Compound  Space group  Theory  Heat of formation [eV per atom]
NiMn2TiO6  R-3, No. 148  r²SCAN+U  -2.21